Calculated properties

crystal, space group, case, method, remark, isotropic ¹¹⁵In hyperfine coupling a [MHz], axial ¹¹⁵In hyperfine coupling b (A∥ = a + 2b) [MHz]
bixbyite In2O3, No. 206, "N(O)–H(i), charge +1, spin 1/2, about C1 symmetry, nucleus: In with 5 O at 2.09 to 2.20 Å and 1 N at 2.55 Å, 2.55 Å from the atom with the most spin", HSE06, this charge is never the stable one; the isotropic part lacks core polarization, -194, 11.6
InGaZnO4, P2/m, "S on O's site, Ga and Zn ordered in rows, charge +3, spin 1/2, on the O site with 3 In and 1 Zn at a mean 2.12 Å, about C1 symmetry, nucleus: In with 6 O at 2.13 to 2.23 Å, 3.42 Å from the atom with the most spin", PBEsol on HSE06 geometries, this charge is never the stable one; the isotropic part lacks core polarization, -49.9, -1.00